DFT results

LaSc3Ga4 (space group Pmma)
functional: r²SCAN
intensity reflection coefficient at 450 nm: 58 %
intensity reflection coefficient at 550 nm: 57 %
intensity reflection coefficient at 633 nm: 56 %
intensity reflection coefficient at 650 nm: 57 %

lithium beryllium fluoride (LiBeF$_{3}$) (space group C2/c, monoclinic)
functional: r²SCAN
ΔE$_{f}$: -3.38 eV/atom
experiment: LiBeF3 (phase not stated): formation enthalpy = -394.8 kcal/mol (298 K)

URb2Br6 (space group P2_1/c)
functional: r2SCAN+U
Rb 4p electron count per atom (filled states): 6.0
occupied Rb 4p band centre relative to the VBM: -9.83 eV
U 6d electron count per atom (filled states): 2.3
U 5f electron count per atom (filled states): 2.8
occupied U 5f band centre relative to the VBM: -0.68 eV
Br 4p electron count per atom (filled states): 5.4

rubidium potassium thallium fluoride (Rb$_{2}$KTl$_{3}$F$_{6}$) (space group C2/m, monoclinic)
functional: r²SCAN
Tl 6p electron count per atom (filled states): 0.5
occupied Tl 6p band centre relative to the VBM: -2.60 eV
F 2p electron count per atom (filled states): 5.7
occupied F 2p band centre relative to the VBM: -2.00 eV

CAs$_{2}$O$_{5}$ (space group P1, triclinic)
functional: HSE06
computed energy band gap: 5.36 eV

CrNi14Zn (space group P4/mmm)
functional: r²SCAN
mean Bader atomic volume of chromium: 9.8 Å³
mean Bader atomic volume of nickel: 10.9 Å³
mean Bader atomic volume of zinc: 10.3 Å³

lithium calcium manganese hydride (LiCaMnH$_{8}$) (space group I$\bar{4}$, tetragonal)
functional: r²SCAN
computed smallest valence-to-conduction band separation at the same k-point: 2.36 eV

Nb$_{2}$PS$_{10}$ (space group P2$_{1}$2$_{1}$2, orthorhombic)
functional: r2SCAN+rVV10
minimum phosphorus–sulfur bond distance d$_{min}$: 2.01 Å
minimum S–S interatomic distance: 2.03 Å
minimum niobium–sulfur bond distance d$_{min}$: 2.48 Å